Computed values

r2SCAN+rVV10 predicts that wurtzite ZnO alloyed with Cd at 8.33% of the cation sites ((0001) thin film under +1% biaxial strain, one quasirandom Zn44Cd4O48 supercell) has an effective coordination of Zn atoms of 4.0, a mean interatomic distance from Zn to its bonded neighbors of 1.976 Å, an effective coordination of Cd atoms of 4.0, a mean interatomic distance from Cd to its bonded neighbors of 2.173 Å, an effective coordination of O atoms of 3.9 and a mean interatomic distance from O to its bonded neighbors of 1.985 Å.
r2SCAN+rVV10 predicts that cation-deficient wurtzite Zn0.67Mg0.33O with 2.08% of cation sites vacant to compensate La on 4.17% of cation sites (unstressed, disorder represented by a single Zn29Mg16La2O48 quasirandom cell) has an effective coordination of Zn atoms of 4.0, a mean interatomic distance from Zn to its bonded neighbors of 1.973 Å, an effective coordination of Mg atoms of 4.0, a mean interatomic distance from Mg to its bonded neighbors of 1.970 Å, an effective coordination of La atoms of 4.2 and a mean interatomic distance from La to its bonded neighbors of 2.306 Å.
r2SCAN+rVV10 predicts that wurtzite ZnS alloyed with Ca at 33.3% of the cation sites (unstressed, disorder represented by a single Zn32Ca16S48 quasirandom cell) has an effective coordination of Zn atoms of 3.9, a mean interatomic distance from Zn to its bonded neighbors of 2.350 Å, an effective coordination of Ca atoms of 4.4, a mean interatomic distance from Ca to its bonded neighbors of 2.710 Å, an effective coordination of S atoms of 3.6 and a mean interatomic distance from S to its bonded neighbors of 2.412 Å.
r2SCAN+rVV10 gives zinc blende ZnS with Cd on 16.7% of the cation sites (stress-free, one quasi-random Zn40Cd8S48 cell) an effective coordination of Zn atoms of 4.0, a mean interatomic distance from Zn to its bonded neighbors of 2.332 Å, an effective coordination of Cd atoms of 4.0, a mean interatomic distance from Cd to its bonded neighbors of 2.504 Å, an effective coordination of S atoms of 3.9 and a mean interatomic distance from S to its bonded neighbors of 2.352 Å.
r2SCAN+rVV10 predicts that Na+Al co-substituted rocksalt ZnO (cation-site fractions: 4.17% Na, 4.17% Al) (unstressed, disorder represented by a single Zn44Na2Al2O48 quasirandom cell) has an effective coordination of Zn atoms of 5.9, a mean interatomic distance from Zn to its bonded neighbors of 2.123 Å, an effective coordination of Al atoms of 6.0, a mean interatomic distance from Al to its bonded neighbors of 1.950 Å, an effective coordination of Na atoms of 6.0 and a mean interatomic distance from Na to its bonded neighbors of 2.250 Å.
r2SCAN+rVV10 predicts that Mn-substituted ZnO in the zinc blende structure, with a Mn cation site fraction of 33.3% (unstressed, disorder represented by a single Zn32Mn16O48 quasirandom cell) (remark: an electronic state is unsure) has an effective coordination of Zn atoms of 4.0, a mean interatomic distance from Zn to its bonded neighbors of 1.971 Å, an effective coordination of Mn atoms of 4.0, a mean interatomic distance from Mn to its bonded neighbors of 2.036 Å, an effective coordination of O atoms of 4.0 and a mean interatomic distance from O to its bonded neighbors of 1.990 Å.